## Si7C (P-43m)
DFT-PBEsol results
density of states within about 0.2 eV of the Fermi level: 0.067 states/eV per atom
shear modulus (Hill average): 70.05 GPa
Young's modulus (Hill average): 173.4 GPa
elastic constant C11: 180.7 GPa
elastic constant C12: 74.90 GPa
elastic constant C44: 84.52 GPa

## Zr3CN2 (P-3m1), +1.5% [1-100] uniaxial strain
DFT-PBEsol results
density of states within about 0.2 eV of the Fermi level: 0.297 states/eV per atom
energy relative to the unstrained cell: 3.223 meV/atom
uniaxial stress, positive in tension: 5.853 GPa

## ZnSe (P63/mmc)
r2SCAN+D3(BJ) results
remark: doubtful
density of states within about 0.2 eV of the Fermi level: 0.033 states/eV per atom

## TiAu2 (I4/mmm), +0.8% (001) biaxial strain
DFT-PBE results
density of states within about 0.2 eV of the Fermi level: 0.570 states/eV per atom
mean Fermi velocity: 2.154 10⁵ m/s
spin polarisation near the Fermi level: 40.02 %
largest spin moment on one atom: 0.255 μB

## NaLiMn2S4 (Pmm2), -0.5% (001) biaxial strain
DFT-PBE results
remark: not the ground state
density of states within about 0.2 eV of the Fermi level: 0.444 states/eV per atom
largest spin moment on one atom: 3.748 μB
energy relative to the unstrained cell: 0.334 meV/atom
mean in-plane stress, positive in tension: -0.385 GPa

## VHf2NbC4 (Pmmm)
DFT-PBEsol results
density of states within about 0.2 eV of the Fermi level: 0.393 states/eV per atom

## CrNbS4 (P-6m2)
DFT (LDA) results
remark: doubtful
density of states within about 0.2 eV of the Fermi level: 0.456 states/eV per atom

## NbWGeSi3 (Amm2), +3.6% biaxial strain in the (100) plane
DFT-PBEsol results
density of states within about 0.2 eV of the Fermi level: 0.289 states/eV per atom
energy relative to the unstrained cell: 53.26 meV/atom
mean in-plane stress, positive in tension: 15.22 GPa

## ordered Hf0.25Ti0.75 (P4/mmm)
AM05 results
density of states within about 0.2 eV of the Fermi level: 1.702 states/eV per atom

## Hf3Zr3Al2N2 (Amm2)
DFT (LDA) results
density of states within about 0.2 eV of the Fermi level: 0.537 states/eV per atom

## NbZr2O6 (P-3m1), +3.6% biaxial (0001) strain at constant perpendicular cell length
DFT-r2SCAN results
remark: doubtful: the average over energy may be far from the value at the Fermi level itself, and can even change the other way
density of states within about 0.2 eV of the Fermi level: 0.755 states/eV per atom

## NbP (F-43m)
DFT-r2SCAN results
density of states within about 0.2 eV of the Fermi level: 1.042 states/eV per atom